Simulation summary

[r2SCAN with spin–orbit coupling] Cu2HgSnS4 [Pmn21], hole carriers (remark: The undoped crystal's own electrons and holes change the coefficient by 10 μV/K or more up to 10¹⁹ per cm³ at 300 K, up to 10²⁰ at 600 K and up to 10²⁰ at 900 K, and the second set's often at heavier doping and lower temperature too. Those values, of which some even have their sign reversed, hang on the gap, and on giving electrons and holes the same relaxation time. r2SCAN usually makes a gap too narrow. HSE06 gives these bands a gap of 0.74 eV): highest power factor over relaxation time (300 K) = 9.9 ×10¹⁰ W/(m K² s), highest power factor over relaxation time (600 K) = 27 ×10¹⁰ W/(m K² s), highest power factor over relaxation time (900 K) = 39 ×10¹⁰ W/(m K² s)